Calculated properties

PBEsol, Reuss's bound at 300 K gives LiCuS (P4/nmm) a PBEsol Reuss bulk modulus KR at 300 K of 59.9 GPa.
PBEsol, Reuss's bound at 300 K gives Lu2ZnZrO6 (Cmc21) a PBEsol Reuss bulk modulus KR at 300 K of 170.1 GPa.
PBEsol, Reuss's bound at 300 K predicts that Tl2YCuTe3 (P63/mmc) has a PBEsol Reuss bulk modulus KR at 300 K of 35.5 GPa.
PBEsol, Reuss's bound at 300 K predicts that As2InK2Na (Ibam, no. 72) has a PBEsol Reuss bulk modulus KR at 300 K of 19.7 GPa.